{"formula": "cubic Ge (germanium)", "sg": "Fd-3m", "case": "Sb substituting for Ge at the (111) coherent twin boundary, +1 charge state, referenced to the corresponding site in the bulk", "xc": "HSE06 on r2SCAN geometries (VASP)", "remark": "not checked against measurements", "E_seg (hexagonal stacking, 1.2 Å from the fault midplane) [eV]": -0.046, "relative energy of the site with local cubic stacking at a distance of 2.1 Å from the middle of the fault [eV]": -0.023}
{"formula": "SiC", "sg": "P63mc", "case": "Zr on Si's site at the single Shockley stacking fault (3,1) on (0001), 4H polytype, Zhdanov numbers counted towards the Si face, charge 0, relative to its cubic site in the bulk", "xc": "r2SCAN (VASP)", "remark": "not checked against measurements", "segregation energy E_seg (negative if favorable) in locally cubic stacking, 0.9 Å from the fault center on the anion-face side [eV]": 0.232, "relative energy of the site with local hexagonal stacking 1.6 Å from the fault midplane on the cation-face side [eV]": 0.221, "segregation energy E_seg (negative if favorable) in locally cubic stacking, 3.5 Å from the fault center on the anion-face side [eV]": 0.011, "relative energy of the site with local hexagonal stacking 4.1 Å from the fault midplane on the cation-face side [eV]": -0.006, "relative energy of the site with local hexagonal stacking 14.2 Å from the fault midplane on the cation-face side [eV]": 0.254}